According to HSE12, the (101) surface of MgSc4Ag (space group P4/mmm) (12.6 Å film) has a DOS near EF (about ±0.2 eV) of 0.792 states/eV per atom.

According to TASK, CaIrSn (space group P4/nmm) has a DOS near EF (about ±0.2 eV) of 0.416 states/eV per atom.

At the r2SCAN+SOC level, Ca4SnP (101) (space group P4/mmm) (slab thickness = 4.1 Å) shows a DOS near EF (about ±0.2 eV) of 0.652 states/eV per atom.

According to HSE06, MoGeSi (space group P4/mmm) has a DOS near EF (about ±0.2 eV) of 0.050 states/eV per atom.

According to PBEsol, Mg2Pd3As2 (space group C2/m) has a DOS near EF (about ±0.2 eV) of 0.373 states/eV per atom, a G_VRH of 31.25 GPa, a Young's modulus (Voigt–Reuss–Hill average) of 85.07 GPa, a Poisson's ratio from the Hill-averaged bulk and shear moduli of 0.361, an aggregate compressional wave velocity VP of 4.414 km/s and a polycrystalline shear wave velocity of 2.057 km/s.

According to r2SCAN, MgZn2 (001) (space group C2/c) (slab thickness = 7.2 Å) has a DOS near EF (about ±0.2 eV) of 0.300 states/eV per atom.

According to r2SCAN+D3(BJ), Ti2InGa (110) (space group P4/mmm) (slab thickness = 4.1 Å) has a DOS near EF (about ±0.2 eV) of 2.086 states/eV per atom.

According to r2SCAN, RuPdGa2 (110) (space group P4/mmm) (slab thickness = 6.5 Å) has a DOS near EF (about ±0.2 eV) of 0.471 states/eV per atom.

At the r2SCAN level, Co3PtCu3 (space group R3m) shows a DOS near EF (about ±0.2 eV) of 0.657 states/eV per atom, an electron spin polarization in an energy window around EF of -56.08 % and a highest spin moment of any atom of 2.043 μ_B.

According to r2SCAN, CaCuSn (space group P4/nmm) has a DOS near EF (about ±0.2 eV) of 0.462 states/eV per atom.

At the HSE06 level, MgSc2Au2 (100) (space group P4/mbm) (slab thickness = 19.1 Å) (remark: doubtful: the cells may differ in a second way, such as a distortion that only some of them made, so their differences needn't come from the stated change) shows a DOS near EF (about ±0.2 eV) of 0.503 states/eV per atom.

At the LDA level, the (001) surface of Y2Ta2C3 (space group C2/m) (10.9 Å film) shows a DOS near EF (about ±0.2 eV) of 0.506 states/eV per atom.

At the HSE06 level, the (10-10) surface of TiMo2 (space group P-3m1) (7.6 Å film) shows a DOS near EF (about ±0.2 eV) of 0.710 states/eV per atom.

At the r2SCAN level, Rh2AgSi (110) (space group P4/mmm) (slab thickness = 6.1 Å) shows a DOS near EF (about ±0.2 eV) of 0.682 states/eV per atom.

According to PBEsol, the (010) surface of Y2ScAu (space group Imm2) (10.2 Å film) has a DOS near EF (about ±0.2 eV) of 1.579 states/eV per atom.

At the HSE06 level, the (110) surface of MgLaCuZn (space group F-43m) (9.7 Å film) shows a DOS near EF (about ±0.2 eV) of 0.447 states/eV per atom.